First-principles data

Mg2ZnSi3N6 (P31m) | HSE06+D3(BJ) (remark: doubtful: it includes the strain energy of another functional's geometry) | E_mix (ref. ZnSiN2 and MgSiN2, both P3m1): -7.529 meV/atom